Simulation summary

[HISS] monoclinic Ca2LaTaO6 (#12), (010) face, 11.7 Å film: electron affinity = 2.1 eV
[r2SCAN] Li5CuO4, film with its surfaces parallel to the (100) planes, about 10 Å thick (on the ordered crystal's own axes): ionization energy = 4.5 eV